compound  functional  C–H bond length in the adsorbate [angstrom]  C–F bond length in the adsorbate [angstrom]
CH3F adsorbed on Al/Co-terminated CoAl(110)  rev-vdW-DF2  1.10  1.42